Computed values

At the r2SCAN meta-GGA level, orthorhombic Fe₁₄CoCd in Cmmm, orthorhombic (+2.4% (001) biaxial strain, out-of-plane dimension fixed) (remark: doubtful) shows an energy difference ΔE with respect to the unstrained lattice of 15.78 meV atom⁻¹.
According to HSE06 hybrid DFT, triclinic AgCu₂MnSe₄ in P1, triclinic has a net spin moment of 0.25 μB per atom.
At the DFT (PBEsol) level, tetragonal Ca₄BiSe₂Cl in I4/mmm, tetragonal shows a V/N of 27.2 Å^3/atom.
At the PBEsol+DMFT level, monoclinic In₂Ga₂ZnCuO₈ in Pm, monoclinic (+1% [010] uniaxial strain) shows a largest long-lived d-shell local moment in the paramagnetic state of 0.927 μ_B and a largest unscreened (instantaneous) d-shell local moment of 0.967 μ_B.
According to mBEEF, tetragonal ZrNbCoSi₂ in I4̄m2, tetragonal has a net spin moment of 0.41 μB per atom.
At the PET-OMat-S (machine-learned potential) level, tetragonal SrCo₆As₂ in P4/mmm, tetragonal shows a lowest zone-centre optic mode frequency (negative when imaginary) of 91.49 cm-1.
At the DSH level, CO2 in P42/mnm (at 8 GPa) shows a k at 589 nm of 0.000 and a k at 193 nm of 0.000.
At the HSE06 hybrid DFT level, orthorhombic Zr₃CuP in Cmcm, orthorhombic shows a calculated energy band gap of 0.00 eV.
According to DFT (PBEsol), trigonal ordered ZnS₀.₅Se₀.₂₅Te₀.₂₅ in P3m1, trigonal (+1% [0001] uniaxial strain) has a V/N of 22.1 Å^3/atom.
According to EAM (force field), tetragonal Mg₅Zr₄ in I4/mmm, tetragonal has a compression modulus of 81 GPa.
According to r2SCAN meta-GGA, orthorhombic Cs₂Ag₂HfSe₄ in C222, orthorhombic has a calculated energy band gap of 2.26 eV.
At the r2SCAN meta-GGA level, tetragonal Ca₄CuO₅ in I4/m, tetragonal shows a lattice constant a of 7.341 angstrom, a c-axis length of 4.821 angstrom, a density ρ of 3.885 g/cm3 and an average distance from each atom to its closest neighbor of 2.237 angstrom.